Simulation summary

We ran r²SCAN on AsSe2 [P-3m1] and found that its width of the hyperbolic range of photon energy is 0.00 eV, its chroma C* is 14, its lightness L* is 67, its redness a* is 1, its yellowness b* is -14 and its least plasma energy over polarisations is 3.86 eV.
When cubic Ti$_{16}$Co$_{13}$ [I$\bar{4}$3m] is calculated with r²SCAN, the width of the hyperbolic range of photon energy is 0.00 eV, the chroma C* is 1, the lightness L* is 82, the redness a* is 0.00, the yellowness b* is -1 and the least plasma energy over polarisations is 0.85 eV.